orthorhombic Pt1 Re1 [Pmma] by TPSS (remark: doubtful: it includes the strain energy of another functional's geometry) → ΔHf -0.1 eV per atom
trigonal C1 Ta1 Ti1 [P3m1] by DFT-PBEsol → ΔHf -0.6 eV per atom
AlB2-type ScB2 [P6/mmm] by DFT-PBE → ΔHf -0.9 eV per atom [observed: formation enthalpy -63.3 kcal/mol (298 K)]
TaW3 [Cmmm] by DFT-r2SCAN → ΔHf -0.1 eV per atom